Simulation summary

[DFT-LDA] In1 O8 Sc1 W2 (P-3m1): electron effective mass = 1.16 m₀
[DFT (PBEsol)] LiScSeTe (P3m1): electron effective mass = 0.92 m₀